Calculated properties

| crystal | symmetry | case | functional | remark | result |
|---|---|---|---|---|---|
| O-covered Mo(110) (0.50 ML, threefold sites, 2×1) | - | O atom (in C4H10O3P; bonded to P, and to Mo of the surface; accepting an H bond from O) of reacted BuPO3H2 (split into C4H10O3P (on Mo) and H (on O)), at a coverage of 0.55/nm² | PBEsol ΔSCF on r2SCAN+rVV10 geometries | its lab check passed, but had no case like this; other products may be lower | core-level O 1s binding energy (from the Fermi level, calibrated to one measured line) 531.63 eV |
| amorphous InZnO_x (In/Zn = 1/3) | - | Zn atom (bonded to 3 O at 1.88 to 1.92 Å), defect-free, melt-quenched sample 6 | LAK on r2SCAN geometries | such values missed their lab check; a learned potential made the glass | quadrupole coupling C_Q of ⁶⁷Zn 56.0 MHz |
| 4H-SiC(0001) passivated by one OH per top Si atom | - | reaction O-H* + TiCl4 → O-TiCl3* + HCl (first ligand exchange), 0.98 nm² supercell | HSE06-D3(BJ)//r2SCAN+rVV10 | on the hexagonally stacked one of this polytype's two terraces | lowest unoccupied level of the slab (after the step, with any gaseous product gone, relative to vacuum) -4.28 eV |
| defect complex of N_O and H near the interface of amorphous Al2O3 on amorphous InGaZn4O7 | - | 2.2 Å from interface 1 on the amorphous InGaZn4O7 side | DFT (r2SCAN) | one site in one model; includes a wider rearrangement of the stack; the passivant doesn't stay bonded at the defect; its depth differs with its charge; not checked against measurements | binding energy (positive if bound) relative to a free H atom (charge +5 before and after) 3.89 eV; binding energy (positive if bound) relative to a free H atom (charge +2 before and after) 3.88 eV |
| wurtzite zinc oxide | #186 | substitutional Os impurity at the Zn site, charge +3, spin 1/2, about Cs symmetry, nucleus: Zn with 3 O at 1.89 to 1.97 Å, 3.11 Å from the atom with the most spin | hybrid DFT (HSE06) | the isotropic part lacks core polarization | principal ⁶⁷Zn hyperfine value (smallest in size) 12.3 MHz; principal ⁶⁷Zn hyperfine value (middle in size) 12.7 MHz; principal ⁶⁷Zn hyperfine value (largest in size) 14.2 MHz |
| zinc-blende GaP | F-43m | Cd on Ga's site next to Cd on Ga's site, charge -1, spin 1/2, about C2v symmetry, nucleus: P with 4 Ga at 2.35 to 2.36 Å, 3.74 Å from the atom with the most spin, mean of 4 alike | r2SCAN on HSE06 geometries | - | net spin on the atom (in its Voronoi cell) 0.018 electrons |
| reconstructed clean β-Si3N4(0001) | - | one impact of a neutral 5 eV H atom, along the normal, targeting a point 0.1 Å from the highest Si, on a line 0.10 Å from Si 0.6 Å below the top and 1.66 Å from N at the top, slab at 0 K | RPBE molecular dynamics | not checked against measurements; one trajectory, not a mean | kinetic energy of the reflected H 4.50 eV; share of its energy that the reflected H keeps 90.1 % |
| an O vacancy near the interface of Si4O5N2 on Si(001) | - | 0.6 Å into the Si from interface 2 | TASK | one site in one model; shallow levels aren't counted; a nearby site is lower; a lower state of another sort isn't counted | stable charge across the gap of Si 0.00 e |